TaSnS4 (P-6m2) by optB88-vdW -> formation energy -0.70 eV per atom